rev-vdW-DF2 run on adsorbed I atom on Cl-precovered Ir(111), Cl precoverage 7.8 × 10¹⁴ cm⁻², supercell area of 1.03 nm² (remark: the layer rearranges into a higher form than its reference, and a lower one may exist; the search may have missed a lower arrangement of the layer) finished: shortest adsorbate-to-substrate I–Ir bond distance = 2.69 angstrom